At the r2SCAN with spin–orbit coupling level, HoAgPb (space group P6_3mc, #186) (remark: The undoped crystal's own electrons and holes change the coefficient by 10 μV/K or more up to 10²⁰ per cm³ at 300 K, up to 10²¹ at 600 K and up to 10²¹ at 900 K, and the second set's often at heavier doping and lower temperature too. Those values, of which some even have their sign reversed, hang on the overlap, and on giving electrons and holes the same relaxation time. r2SCAN can close a real gap) shows an intrinsic carrier conc. (T = 300 K) of 4e+20 cm⁻³, an intrinsic carrier conc. (T = 600 K) of 4.3e+20 cm⁻³ and an intrinsic carrier conc. (T = 900 K) of 4.8e+20 cm⁻³.

At the r2SCAN with spin–orbit coupling level, Cu2CdSiTe2S2 (space group Fmm2, #42) (remark: The undoped crystal's own electrons and holes change the coefficient by 10 μV/K or more up to 10¹⁸ per cm³ at 600 K and up to 10¹⁹ at 900 K, and the second set's often at heavier doping and lower temperature too. Those values, of which some even have their sign reversed, hang on the gap, and on giving electrons and holes the same relaxation time. r2SCAN usually makes a gap too narrow. HSE06 gives these bands a gap of 1.14 eV) shows an intrinsic carrier conc. (T = 600 K) of 1e+17 cm⁻³ and an intrinsic carrier conc. (T = 900 K) of 1.8e+18 cm⁻³.

According to HSE06 with spin–orbit coupling, Ca3As2P (space group P-62m) has an intrinsic carrier conc. (T = 300 K) of 7.5e+15 cm⁻³, an intrinsic carrier conc. (T = 600 K) of 8.9e+17 cm⁻³ and an intrinsic carrier conc. (T = 900 K) of 6.2e+18 cm⁻³.

At the HSE06 with spin–orbit coupling level, ScPtP (space group Pnma, #62) shows an intrinsic carrier conc. (T = 300 K) of 1.1e+20 cm⁻³, an intrinsic carrier conc. (T = 600 K) of 1.4e+20 cm⁻³ and an intrinsic carrier conc. (T = 900 K) of 1.8e+20 cm⁻³.

According to HSE06 with spin–orbit coupling, Ag3SiP7 (space group P2_1/m, #11) has an intrinsic carrier conc. (T = 600 K) of 6.1e+15 cm⁻³ and an intrinsic carrier conc. (T = 900 K) of 2.8e+17 cm⁻³.

At the r2SCAN with spin–orbit coupling level, ordered Cd0.5Zn0.5O (space group Pmn2_1, #31) (remark: The undoped crystal's own electrons and holes change the coefficient by 10 μV/K or more up to 10¹⁹ per cm³ at 600 K and up to 10²⁰ at 900 K, and the second set's often at heavier doping and lower temperature too. Those values, of which some even have their sign reversed, hang on the gap, and on giving electrons and holes the same relaxation time. r2SCAN usually makes a gap too narrow. HSE06 gives these bands a gap of 1.47 eV) shows an intrinsic carrier conc. (T = 300 K) of 6.8e+15 cm⁻³, an intrinsic carrier conc. (T = 600 K) of 8.4e+17 cm⁻³ and an intrinsic carrier conc. (T = 900 K) of 5.5e+18 cm⁻³.

According to r2SCAN with spin–orbit coupling, PrCuPb (space group P63/mmc) (remark: The undoped crystal's own electrons and holes change the coefficient by 10 μV/K or more up to 10²¹ per cm³ at 300 K, up to 10²¹ at 600 K and up to 10²¹ at 900 K, and the second set's often at heavier doping and lower temperature too. Those values, of which some even have their sign reversed, hang on the overlap, and on giving electrons and holes the same relaxation time. r2SCAN can close a real gap. In the DFT code and without spin-orbit coupling, HSE06 gives these bands no gap) has an intrinsic carrier conc. (T = 300 K) of 8.2e+20 cm⁻³, an intrinsic carrier conc. (T = 600 K) of 8.8e+20 cm⁻³ and an intrinsic carrier conc. (T = 900 K) of 1e+21 cm⁻³.

According to r2SCAN with spin–orbit coupling, Ti2FeNiSb2 (space group R3m, #160) (remark: The undoped crystal's own electrons and holes change the coefficient by 10 μV/K or more up to 10¹⁹ per cm³ at 900 K, and the second set's often at heavier doping and lower temperature too. Those values hang on the gap, and on giving electrons and holes the same relaxation time. HSE06 gives these bands a gap of 1.50 eV) has an intrinsic carrier conc. (T = 600 K) of 2.4e+16 cm⁻³ and an intrinsic carrier conc. (T = 900 K) of 1.8e+18 cm⁻³.

At the r2SCAN with spin–orbit coupling level, SrSnS2 (space group P2_1/c, #14) shows an intrinsic carrier conc. (T = 900 K) of 4.3e+15 cm⁻³.

According to r2SCAN with spin–orbit coupling, diindium sulfide (space group P31m, #157) (remark: The undoped crystal's own electrons and holes change the coefficient by 10 μV/K or more up to 10²⁰ per cm³ at 300 K, up to 10²⁰ at 600 K and up to 10²¹ at 900 K, and the second set's often at heavier doping and lower temperature too. Those values hang on the overlap, and on giving electrons and holes the same relaxation time. r2SCAN can close a real gap. HSE06 gives these bands no gap) has an intrinsic carrier conc. (T = 300 K) of 1.6e+20 cm⁻³, an intrinsic carrier conc. (T = 600 K) of 2.2e+20 cm⁻³ and an intrinsic carrier conc. (T = 900 K) of 3.1e+20 cm⁻³.

At the r2SCAN with spin–orbit coupling level, Ba3AlSb3 (space group Cmce, #64) (remark: The undoped crystal's own electrons and holes change the coefficient by 10 μV/K or more up to 10¹⁸ per cm³ at 600 K and up to 10¹⁹ at 900 K, and the second set's often at heavier doping and lower temperature too. Those values hang on the gap, and on giving electrons and holes the same relaxation time. r2SCAN usually makes a gap too narrow. HSE06 gives these bands a gap of 0.80 eV) shows an intrinsic carrier conc. (T = 300 K) of 9.4e+13 cm⁻³, an intrinsic carrier conc. (T = 600 K) of 1.5e+17 cm⁻³ and an intrinsic carrier conc. (T = 900 K) of 2.6e+18 cm⁻³.

According to r2SCAN with spin–orbit coupling, ZrCu2P2 (space group P-3m1) (remark: The undoped crystal's own electrons and holes change the coefficient by 10 μV/K or more up to 10²¹ per cm³ at 300 K, up to 10²¹ at 600 K and up to 10²¹ at 900 K, and the second set's often at heavier doping and lower temperature too. Those values, of which some even have their sign reversed, hang on the overlap, and on giving electrons and holes the same relaxation time. r2SCAN can close a real gap. HSE06 gives these bands no gap) has an intrinsic carrier conc. (T = 300 K) of 6.9e+20 cm⁻³, an intrinsic carrier conc. (T = 600 K) of 7.3e+20 cm⁻³ and an intrinsic carrier conc. (T = 900 K) of 7.9e+20 cm⁻³.

At the r2SCAN with spin–orbit coupling level, In2MoO6 (space group P4_2/mnm, #136) (remark: The undoped crystal's own electrons and holes change the coefficient by 10 μV/K or more up to 10¹⁸ per cm³ at 900 K, and the second set's often at heavier doping and lower temperature too. Those values hang on the gap, and on giving electrons and holes the same relaxation time. r2SCAN usually makes a gap too narrow. HSE06 gives these bands a gap of 2.32 eV) shows an intrinsic carrier conc. (T = 900 K) of 4.3e+16 cm⁻³.

According to HSE06 with spin–orbit coupling, Cu2SnO3 (space group Imm2, #44) has an intrinsic carrier conc. (T = 300 K) of 1e+20 cm⁻³, an intrinsic carrier conc. (T = 600 K) of 1.6e+20 cm⁻³ and an intrinsic carrier conc. (T = 900 K) of 2.2e+20 cm⁻³.

According to r2SCAN with spin–orbit coupling, Nb3Ru5B2 (space group P4/mbm, #127) (remark: The undoped crystal's own electrons and holes change the coefficient by 10 μV/K or more up to 10²¹ per cm³ at 300 K, up to 10²¹ at 600 K and up to 10²¹ at 900 K, and the second set's often at heavier doping and lower temperature too. Those values hang on the overlap, and on giving electrons and holes the same relaxation time. r2SCAN can close a real gap) has an intrinsic carrier conc. (T = 300 K) of 5.6e+21 cm⁻³, an intrinsic carrier conc. (T = 600 K) of 5.7e+21 cm⁻³ and an intrinsic carrier conc. (T = 900 K) of 5.8e+21 cm⁻³.

At the HSE06 with spin–orbit coupling level, Ru2NbAl (space group Fm-3m) shows an intrinsic carrier conc. (T = 300 K) of 2e+17 cm⁻³, an intrinsic carrier conc. (T = 600 K) of 4.2e+18 cm⁻³ and an intrinsic carrier conc. (T = 900 K) of 1.6e+19 cm⁻³.